Simulation summary

We ran RPBE on rescaled r2SCAN geometries on phosphorus trapped by the hafnium vacancy in cubic hafnium nitride (Fm-3m) (P next to 1 N) (remark: not checked against measurements; the small cell strains the interstitial, raising its energy) and found that its binding energy of interstitial P to the vacancy (positive if they attract, without zero-point energy) is 2.20 eV and its binding energy of interstitial P to the vacancy (positive if they attract, with zero-point energy from r2SCAN) is 2.23 eV.

We ran PBEsol on rescaled r2SCAN geometries on phosphorus trapped by the tantalum vacancy in hexagonal tantalum nitride (P-6m2) (P next to 2 N) (remark: not checked against measurements; the small cell strains the interstitial, raising its energy) and found that its binding energy of interstitial P to the vacancy (positive if they attract, without zero-point energy) is 6.11 eV and its binding energy of interstitial P to the vacancy (positive if they attract, with zero-point energy from r2SCAN) is 6.16 eV.

When P at a vacancy trap site in cubic tungsten (Pm-3n) (the lowest of the inequivalent W sites, P next to 10 W) is calculated with r2SCAN+rVV10 on rescaled r2SCAN geometries (remark: not checked against measurements), the binding energy of interstitial P to the vacancy (positive if they attract, without zero-point energy) is 6.91 eV and the binding energy of interstitial P to the vacancy (positive if they attract, with zero-point energy from r2SCAN) is 6.95 eV.

When phosphorus trapped by the nitrogen vacancy in cubic titanium nitride (Fm-3m) (P next to 6 Ti) is calculated with RPBE on rescaled r2SCAN geometries (remark: not checked against measurements; the small cell strains the interstitial, raising its energy), the binding energy of interstitial P to the vacancy (positive if they attract, without zero-point energy) is 6.24 eV and the binding energy of interstitial P to the vacancy (positive if they attract, with zero-point energy from r2SCAN) is 6.24 eV.